Calculated properties

| formula | space group | case | method | remark | bulk modulus B [GPa] |
|---|---|---|---|---|---|
| MnFe₄ | C2/m | - | MEAM (force field) | - | 162 |
| LuCu₇O₁₂ | Im-3 | - | MACE-MPA-0 (machine-learned potential) | - | 180 |
| Au8Li | I4/mmm | - | MACE-MPA-0 (machine-learned potential) | - | 119 |
| Zr₃Pt | Cmcm | - | PET-OMat-S (machine-learned potential) | - | 114 |
| Mg₂Co₁₀As₃P | C2 | - | MACE-MPA-0 (machine-learned potential) | - | 131 |
| LaFe₂C₂ | I4/mmm | - | DFT (PBEsol) | - | 170 |
| CsTiS₂ | R3m | - | DFT (r2SCAN) | - | 46 |
| FeRhNi₆ | Fmmm | - | MACE-MPA-0 (machine-learned potential) | - | 206 |
| Zr₃Si₅C₈ | P3m1 | - | PET-OMat-S (machine-learned potential) | - | 165 |
| MnIrNiAl | Pmmm | - | DFT (PBEsol) | - | 206 |
| Cu₂C₃S₃ | P-1 | - | PET-MAD-S 1.6 (machine-learned potential) | - | 54 |
| ytterbium oxysulfide | P-3m1 | under an applied pressure of 3 GPa | hybrid DFT (HSE06) | - | 153 |
| GaAl₄P₅ | I-4m2 | - | hybrid DFT (HSE06) | doubtful: the result may have an error that comes from the set-up or the analysis | 82 |
| NaSbTe2 | Amm2 | P1 order with 50% unlike pairs | PET-OMat-S (machine-learned potential) | - | 23 |
| Cr₅Mo₂ | I4/mmm | - | PET-OMat-S (machine-learned potential) | - | 204 |
| ZrTi₂NbN₄ | R3m | - | SevenNet-0 (machine-learned potential) | - | 268 |
| neptunium bismuthide | Fm-3m | - | optB88-vdW | doubtful: the cell is unstable against strain in DFT | 55 |
| TaNb₂TiCo₈ | P3m1 | - | DFT (r2SCAN) | doubtful | 197 |
| Zn3CuS4 | P-43m | - | DFT (r2SCAN) | - | 80 |
| CrCu₃ | Pmmn | - | PET-OMat-S (machine-learned potential) | not the ground state | 115 |
| Hf₃Si₂ | P4/mbm | - | DFT (r2SCAN) | - | 150 |
| Ru₄Cu₂NiAl₇ | C2/m | - | DFT (PBEsol) | - | 186 |
| Al₂GeS | I-42d | under an applied pressure of 4 GPa | PET-OMAD-S (machine-learned potential) | - | 81 |
| sodalite-type Sr₄Al₆O₁₂S | - | - | DFT (PBEsol) | - | 87 |